Simulation summary

CsH6IrKRb (F-43m, no. 216) was studied in B1WC, where its calculated smallest direct gap equals 4.451 eV.